| formula | system | theory | remark | quadrupolar coupling constant CQ of ¹¹⁵In [MHz] | Voronoi atomic spin population ρ [electrons] |
|---|---|---|---|---|---|
| cubic In₂O₃ | Au atom occupying an In lattice site (Au_In), charge +1, spin 1/2, on the In site with 6 O at a mean 2.18 Å, about Ci symmetry, nucleus: In with 6 O at 2.12 to 2.27 Å, 3.35 Å from the atom with the most spin, mean of 2 alike | DD-PBE0 on HSE06 geometries | this charge is never the stable one | 148 | 0.000 |